Simulation summary

* KGaCl3 (space group P21/c): r2SCAN+rVV10 average volume per atom 28.6 Å3/atom
* RbNb4Br11 (space group Pmma): HSE computed energy band gap 1.10 eV
* cesium lithium silver fluoride Cs2LiAgF6 (space group P-3m1): r²SCAN E_f -2.36 eV per atom
* C13H18N2O4 (space group P-1): r2SCAN+rVV10 average volume per atom 8.4 Å3/atom
* potassium tin fluoride K2SnF6 (space group P42/mnm): r²SCAN ab-plane effective electron mass 0.75 m₀, electron effective mass along c 0.73 m₀
* intermetallic Ti4NbIr (space group C2/m): r²SCAN nearest-neighbour bond length d(Ti–Ir) 2.66 Å, nearest-neighbour bond length d(Ti–Nb) 2.74 Å
* GeOSe (space group P21/c): r2SCAN+rVV10 Se 4p orbital occupancy per atom 4.3, DOS-weighted average of E − E_VBM over occupied Se 4p states -1.83 eV
* radium manganese tantalum oxide Ra3MnTa2O9 (space group P-3m1): HSE computed minimum vertical gap between the valence and conduction bands 4.06 eV, computed band gap with SOC 3.90 eV